Calculated properties

Rh3Zn2In2 (C2/m) by r2SCAN -> enthalpy of formation -0.38 eV per atom
MnIr3 (Cmmm) by r2SCAN -> enthalpy of formation -0.24 eV per atom
Hf8MnPd3 (P4/mmm) by r2SCAN -> enthalpy of formation -0.38 eV per atom
Sc3Al (P63/mmc) by r2SCAN -> enthalpy of formation -0.28 eV per atom
BaPtV2O8 (P-3) by r2SCAN -> enthalpy of formation -2.28 eV per atom
CoNi (P-6m2) by r2SCAN -> enthalpy of formation 0.01 eV per atom
ScHfZrCu (P4mm) by r2SCAN -> enthalpy of formation -0.10 eV per atom
C18H9F4NO2 (P-1) by r2SCAN+rVV10 -> enthalpy of formation -0.22 eV per atom
Sc2Ti3Sn4 (P21/c) by r2SCAN -> enthalpy of formation -0.54 eV per atom
RbPbInCl6 (P-31c) by r2SCAN+rVV10 -> enthalpy of formation -1.64 eV per atom
Y3Ru2Si4 (C2/m) by r2SCAN -> enthalpy of formation -0.90 eV per atom
Ba6PdAg3 (P21/c) by r2SCAN -> enthalpy of formation -0.25 eV per atom
Ti6InAl5 (Immm) by r2SCAN -> enthalpy of formation -0.41 eV per atom
Ca2Au4Zn3Al (P-4m2) by r2SCAN -> enthalpy of formation -0.56 eV per atom
HgZn2In2Cl6 (P-1) by r2SCAN+rVV10 -> enthalpy of formation -1.11 eV per atom
AgGa6Al12 (R-3) by r2SCAN -> enthalpy of formation 0.12 eV per atom